DFT results

HISS predicts that tetragonal Ni<sub>2</sub>ZrSi<sub>2</sub> (I4/mmm) has a mean density of states in a window of roughly ±0.4 eV centred on E<sub>F</sub> of 0.346 states/eV per atom.
r2SCAN+SOC gives the neutral Si vacancy (V<sub>Si</sub>) in tetragonal Pt<sub>4</sub>GeSi (P4/mmm) (24-atom cell, chemical potentials of the pure elements) an E<sub>f</sub> of 3.01 eV.
PBEsol+SOC gives tetragonal Pt<sub>2</sub>Fe (I4<sub>1</sub>/amd) a net magnetization of 1.18 Bohr magnetons per atom.
PET-MAD-S 1.6 (machine-learned potential) predicts that monoclinic Pb<sub>2</sub>Tl<sub>2</sub>Se<sub>3</sub> (C2/m) (remark: without LO-TO splitting) has a highest-frequency Γ mode without LO–TO splitting of 151 cm^-1.